DFT results

CoSn in P6/mmm, [0001](11-20) slip, interplanar spacing 1.31 Å at the slip plane by DFT (r2SCAN) => modulus of the Burgers vector for this slip 4.190 Å